First-principles data

1. amorphous Si2N2O, one H2 molecule, at one cell's bottleneck, in a ring of 6 Si, 2 N and 4 O atoms, centred 1.97 Å from the nearest atom of the undisturbed glass, closest contact H to O 2.13 Å: r2SCAN+rVV10 (remark: a learned potential made the glass) hop length 5.7 Å, largest net host-atom displacement for the hop across the barrier 0.1 Å, diffusion barrier of that individual hop from its less stable site, with coarser settings 0.71 eV, single-jump Ea from the more stable side (coarser settings) 1.25 eV
2. amorphous SiO2, one CO molecule, at one cell's bottleneck, in a ring of 7 Si and 7 O atoms, centred 2.22 Å from the nearest atom of the undisturbed glass, closest contact O to O 2.55 Å: r2SCAN+rVV10 (remark: a learned potential made the glass) hop length 5.1 Å, largest net host-atom displacement for the hop across the barrier 0.1 Å, diffusion barrier of that individual hop from its less stable site, with coarser settings 0.58 eV, single-jump Ea from the more stable side (coarser settings) 0.87 eV
3. SiBCN glass (H atomic fraction 8%, model stoichiometry Si28B24N54C8H10), one CO2 molecule, migration bottleneck in a single cell, within a ring of 5 Si, 4 B, 1 C and 8 N, nearest atom of the unperturbed glass 1.32 Å from the center, O–H the shortest contact at 2.04 Å: r2SCAN+rVV10 (remark: the glass is a bond-switching model; for the intact gas, which may also react with the glass) hop length 5.0 Å, largest net host-atom displacement for the hop across the barrier 0.5 Å, diffusion barrier of that individual hop from its less stable site, with coarser settings 1.09 eV, single-jump Ea from the more stable side (coarser settings) 1.15 eV
4. amorphous C96H54 (a-C:H, [H] = 36 at.%), one HF molecule, bottleneck of one supercell, 17-atom C ring, centered 1.6 Å from the nearest atom of the pristine host, shortest guest–host distance 1.91 Å for F···H: r2SCAN+rVV10 (remark: the glass is a bond-switching model) hop length 4.5 Å, largest net host-atom displacement for the hop across the barrier 0.2 Å, diffusion barrier of that individual hop from its less stable site, with coarser settings 0.87 eV, single-jump Ea from the more stable side (coarser settings) 1.05 eV
5. Ta2O5 in the amorphous state, one Ar atom, single-cell bottleneck in a ring containing 5 tantalum and 5 oxygen atoms, center-to-nearest-atom distance 0.56 Å in the pristine glass, closest approach 2.55 Å between Ar and O: r2SCAN+rVV10 (remark: a learned potential made the glass; bonds of the glass change) hop length 2.7 Å, largest net host-atom displacement for the hop across the barrier 1.0 Å, diffusion barrier of that individual hop from its less stable site, with coarser settings 0.37 eV, single-jump Ea from the more stable side (coarser settings) 0.85 eV
6. low-k organosilicate glass (SiCOH) with a 1:3 CH3:Si ratio (Si30C10O55H30 supercell), one Kr atom, one cell's bottleneck, 12 Si/12 O ring, center 1.58 Å from nearest undisplaced glass atom, min. contact Kr–H 2.65 Å: r2SCAN+rVV10 (remark: the glass is a bond-switching model) hop length 6.3 Å, largest net host-atom displacement for the hop across the barrier 2.0 Å, diffusion barrier of that individual hop from its less stable site, with coarser settings 0.56 eV, single-jump Ea from the more stable side (coarser settings) 0.80 eV
7. SiOCN glass (H atomic fraction 11%, model stoichiometry Si40O40N18C10H14), one Xe atom, migration bottleneck in a single cell, within a ring of 8 Si, 1 C, 2 N and 5 O, nearest atom of the unperturbed glass 2.14 Å from the center, Xe–H the shortest contact at 2.49 Å: r2SCAN+rVV10 (remark: the glass is a bond-switching model) hop length 5.1 Å, largest net host-atom displacement for the hop across the barrier 0.2 Å, diffusion barrier of that individual hop from its less stable site, with coarser settings 1.43 eV, single-jump Ea from the more stable side (coarser settings) 1.54 eV
8. hydrogenated amorphous silicon carbonitride (SiCN:H) with 39% H (modelled as Si36N22C28H54), one Xe atom, at one cell's bottleneck, centred 2.03 Å from the nearest atom of the undisturbed glass, closest contact Xe to H 2.32 Å: r2SCAN+rVV10 (remark: the glass is a bond-switching model) hop length 5.5 Å, largest net host-atom displacement for the hop across the barrier 3.0 Å, diffusion barrier of that individual hop from its less stable site, with coarser settings 0.72 eV, single-jump Ea from the more stable side (coarser settings) 1.32 eV
9. organosilicate glass (SiCOH) with CH2 as a quarter of its bridges (modelled as Si32C16O48H32), one Ne atom, at one cell's bottleneck, in a ring of 9 Si, 3 C and 6 O atoms, centred 1 Å from the nearest atom of the undisturbed glass, closest contact Ne to H 2.08 Å: r2SCAN+rVV10 (remark: the glass is a bond-switching model) hop length 7.2 Å, largest net host-atom displacement for the hop across the barrier 0.0 Å, diffusion barrier of that individual hop from its less stable site, with coarser settings 0.57 eV, single-jump Ea from the more stable side (coarser settings) 0.59 eV
10. hydrogenated amorphous silicon-carbon alloy (a-SiC:H) with 42 at.% H (model composition Si40C44H60), one NO molecule, at one supercell's bottleneck, with a closest O–H contact of 1.98 Å and its centre 1.54 Å from the nearest atom of the empty host: r2SCAN+rVV10 (remark: the glass is a bond-switching model; the search can miss sites where the gas takes an electron or reacts; for the intact gas, which may also react with the glass) hop length 3.0 Å, largest net host-atom displacement for the hop across the barrier 0.7 Å, diffusion barrier of that individual hop from its less stable site, with coarser settings 0.03 eV, single-jump Ea from the more stable side (coarser settings) 1.59 eV
11. carbon-doped oxide (SiCOH) with two CH3 for every three Si (amorphous Si27C18O45H54 model), one H2 molecule, in the limiting constriction of one cell, whose centre lies 1.58 Å from the nearest atom of the undistorted network, shortest contact 2.11 Å for H···H: r2SCAN+rVV10 (remark: the glass is a bond-switching model) hop length 3.0 Å, largest net host-atom displacement for the hop across the barrier 0.7 Å, diffusion barrier of that individual hop from its less stable site, with coarser settings 0.06 eV, single-jump Ea from the more stable side (coarser settings) 0.11 eV
12. Al2O3 in the amorphous state, one Ar atom, one cell's bottleneck, 5 Al/5 O ring, center 1.9 Å from nearest undisplaced glass atom, min. contact Ar–Al 2.46 Å: r2SCAN+rVV10 (remark: a learned potential made the glass; bonds of the glass change) hop length 2.6 Å, largest net host-atom displacement for the hop across the barrier 0.8 Å, diffusion barrier of that individual hop from its less stable site, with coarser settings 0.28 eV, single-jump Ea from the more stable side (coarser settings) 1.27 eV
13. HfO2 in the amorphous state, one H2 molecule, single-cell bottleneck in a ring containing 5 hafnium and 5 oxygen atoms, center-to-nearest-atom distance 0.88 Å in the pristine glass, closest approach 1.74 Å between H and O: r2SCAN+rVV10 (remark: a learned potential made the glass; bonds of the glass change; for the intact gas, which may also react with the glass) hop length 4.3 Å, largest net host-atom displacement for the hop across the barrier 0.2 Å, diffusion barrier of that individual hop from its less stable site, with coarser settings 0.53 eV, single-jump Ea from the more stable side (coarser settings) 0.55 eV
14. amorphous Si28B6P4O75 (BPSG, 3 B : 2 P : 14 Si), one N2 molecule, bottleneck in one amorphous cell, ringed by 5 Si, 2 B and 7 O atoms, centred 1.97 Å from the closest atom of the unperturbed matrix, shortest contact d(N–B) = 2.59 Å: r2SCAN+rVV10 (remark: the glass is a bond-switching model) hop length 9.5 Å, largest net host-atom displacement for the hop across the barrier 0.2 Å, diffusion barrier of that individual hop from its less stable site, with coarser settings 1.01 eV, single-jump Ea from the more stable side (coarser settings) 1.04 eV
15. phosphosilicate glass with one P to eight Si (modelled as Si32P4O74), one He atom, at one cell's bottleneck, in a ring of 12 Si, 1 P and 13 O atoms, centred 2.22 Å from the nearest atom of the undisturbed glass, closest contact He to O 2.33 Å: r2SCAN+rVV10 (remark: the glass is a bond-switching model) hop length 6.4 Å, largest net host-atom displacement for the hop across the barrier 0.1 Å, diffusion barrier of that individual hop from its less stable site, with coarser settings 0.25 eV, single-jump Ea from the more stable side (coarser settings) 0.25 eV
16. GeS2 in the amorphous state, one H2 molecule, at one supercell's bottleneck, with a closest H–S contact of 2.56 Å and its centre 2.27 Å from the nearest atom of the empty host: r2SCAN+rVV10 (remark: a learned potential made the glass; the top is approximate, as no saddle converged) hop length 5.8 Å, largest net host-atom displacement for the hop across the barrier 0.2 Å, diffusion barrier of that individual hop from its less stable site, with coarser settings 0.18 eV, single-jump Ea from the more stable side (coarser settings) 0.34 eV